DFT results

When the aqueous cleavage of the In-P bond of In(OH)2(H2O)-PH2 (a cluster model of InP) by water (2 further explicit waters, in pure water, hydrolysis) is calculated with PBE0-D3(BJ)/SMD//B3LYP-D4 (remark: this method missed its lab check; the metal has fewer neighbors than in many solids, so may react far more easily than its film; the metal may hold too few waters; ωB97M-V's barriers on metals are below measured ones), the effective activation Gibbs energy at 25 °C (maximum rise above the lowest preceding minimum, reactants included) is 83.4 kJ/mol and the per-bond log10 TST rate (rate in s⁻¹) in water alone at T = 25 °C is -1.8.
When the aqueous Si(CH3)(NH2)2-NHSiH3 + OH⁻ reaction (Si–N cleavage, SiCN cluster model) (associative pathway, 3 additional explicit waters, etchant concentration 1 mol/L) is calculated with ωB97M-V/SMD//B3LYP-D4 (remark: this method missed its lab check; ωB97M-V's Si-N barriers are far below those from measured etch rates), the effective activation Gibbs energy at 25 °C (maximum rise above the lowest preceding minimum, reactants included) is 73.7 kJ/mol, the common logarithm of the transition-state theory (TST) rate per bond per second in 1 molar etchant at 25 °C is -0.1 and the log k_2 (Eyring, per bond, k_2 in M⁻¹ s⁻¹, 25 °C, infinite dilution) is -0.1.